Calculations on Cd replacing Al in wurtzite AlN (charge 0, spin 1/2, about C3v symmetry, nucleus: N with 3 Al at 1.90 Å and 1 Cd at 2.26 Å, with the most spin) with DD-PBE0 on HSE06 geometries yield an isotropic ¹⁴N hfcc of 15.8 MHz, a dipolar hyperfine coupling T of ¹⁴N (A∥ = A_iso + 2T) of 28.1 MHz, a ¹⁴N nuclear quadrupole coupling constant of 5.18 MHz and a Voronoi spin population of the atom of 0.578 electrons. Calculations on the Li-Si pair (Li_{Ga}–Si_{Ga}) in wurtzite GaN (charge +1, spin 1, about C1 symmetry, nucleus: N with 3 Ga at 1.90 to 1.92 Å and 1 Li at 1.93 Å, 3.37 Å from the atom with the most spin) with PBEsol on HSE06 geometries yield an isotropic ¹⁴N hfcc of 3.02 MHz, a dipolar hyperfine coupling T of ¹⁴N (A∥ = A_iso + 2T) of 2.83 MHz, a ¹⁴N nuclear quadrupole coupling constant of -1.21 MHz and a Voronoi spin population of the atom of 0.138 electrons. With hybrid DFT (HSE06), we obtain for the Be-vacancy pair (Be_{B}–V_{B}) in h-BN (No. 194) (at the measured lattice, charge -1, spin 1/2, about C1 symmetry, nucleus: N with 2 B at 1.39 to 1.41 Å, with the most spin) an isotropic ¹⁴N hfcc of 65.8 MHz, a dipolar hyperfine coupling T of ¹⁴N (A∥ = A_iso + 2T) of 40.4 MHz, a ¹⁴N nuclear quadrupole coupling constant of 4.60 MHz, an EFG asymmetry (Vxx − Vyy)/Vzz of 0.16, a Voronoi spin population of the atom of 0.817 electrons and a spin-up minus spin-down s occupation in the atom's PAW sphere of 0.034 electrons. With r2SCAN on HSE06 geometries, we obtain for the B-Ge pair (B_{Si}–Ge_{Si}) in beta-N₄Si₃ (charge 0, spin 1/2, about Cs symmetry, nucleus: N with 1 B at 1.69 Å, 1 Si at 1.81 Å and 1 Ge at 1.89 Å, with the most spin) (remark: in a test radical the isotropic part was over 25% off the all-electron value) an isotropic ¹⁴N hfcc of 50.6 MHz and a dipolar hyperfine coupling T of ¹⁴N (A∥ = A_iso + 2T) of 34.7 MHz.